1. tetragonal Ru-Co-Al compound Ru₃CoAl₄ [I4/mmm, No. 139], (110) biaxial strain, ε = +1.5%: DFT-r2SCAN out-of-plane strain normal to (110) -1.139 %
2. tetragonal Rh-Ir-Al compound Rh₃IrAl₄ [P4/mmm, No. 123], (110) biaxial strain, ε = -2%: DFT-r2SCAN out-of-plane strain normal to (110) 1.468 %
3. tetragonal Sr-Zn-Ga-Sn compound Sr₂Zn₄Ga₃Sn [P-4m2, No. 115], (110) biaxial strain, ε = +1.2%: DFT-r2SCAN out-of-plane strain normal to (110) -0.959 %
4. tetragonal thulium manganese germanide (TmMn₂Ge₂) [I4/mmm, No. 139], (110) biaxial strain, ε = -1.5%: DFT-PBEsol out-of-plane strain normal to (110) 0.814 %
5. tetragonal Ta-Nb-Zn-Tl compound TaNbZn₄Tl₂ [P4/mmm, No. 123], (110) biaxial strain, ε = -1%: DFT-r2SCAN out-of-plane strain normal to (110) 0.745 %
6. tetragonal calcium magnesium platinum germanide (Ca₂MgPt₄Ge₃) [P-4m2, No. 115], (110) biaxial strain, ε = -3%: DFT-r2SCAN out-of-plane strain normal to (110) 6.452 %
7. tetragonal titanium zirconium oxide (Ti₂Zr₂O) [P4/mmm, No. 123], (110) biaxial strain, ε = +0.8%: DFT-r2SCAN out-of-plane strain normal to (110) -0.612 %
8. Ta3Pb [I-42m], -3% biaxial strain in the (110) plane: DFT-r2SCAN out-of-plane strain normal to (110) 3.849 %
9. zircon-type ZrSiO₄, (110) biaxial strain, ε = +2%: DFT-HSE06 out-of-plane strain normal to (110) -2.363 %
10. Hf4MoSi3 [I4/mcm], -0.8% biaxial strain in the (110) plane: DFT-r2SCAN out-of-plane strain normal to (110) 0.408 %
11. tetragonal Ti-Ta-Ni-Cu compound TiTaNiCu₂ [P4/nmm, No. 129], (110) biaxial strain, ε = -2.4%: DFT-r2SCAN out-of-plane strain normal to (110) 2.282 %
12. tetragonal Ti-Fe-Ir-Pt compound Ti₈Fe₆IrPt [I4/mmm, No. 139], (110) biaxial strain, ε = -2%: DFT-r2SCAN out-of-plane strain normal to (110) 1.952 %
13. tetragonal Cu₂SiSe₄ [I-42m, No. 121], (110) biaxial strain, ε = +1.6%: DFT-r2SCAN out-of-plane strain normal to (110) -1.713 %
14. tetragonal Rh-Sn compound RhSn₂ [I4/mcm, No. 140], (110) biaxial strain, ε = -2%: DFT-r2SCAN out-of-plane strain normal to (110) 1.561 %
15. tetragonal Ca-Ti-Ir-Al compound CaTiIrAl [P4/nmm, No. 129], (110) biaxial strain, ε = -1.5%: DFT-r2SCAN out-of-plane strain normal to (110) 1.229 %
16. tetragonal Fe-Co-Ni compound Fe₂CoNi [P4/mmm, No. 123], (110) biaxial strain, ε = -1.5%: DFT-PBEsol out-of-plane strain normal to (110) 1.098 %